First-principles data

Ba2AuSbS4 in Pmmm, at 1.5 GPa
functional: PET-OMat-S (machine-learned potential)
remark: doubtful: it relaxed to a cell whose proportions differ from the given one's by over 8%
volume: 28.6 Å³ per atom

Ti2VMoSi4 in Pmm2, no. 25
functional: PET-OMAD-S (machine-learned potential)
remark: doubtful: it relaxed to a cell whose proportions differ from the given one's by over 8%
volume: 14.0 Å³ per atom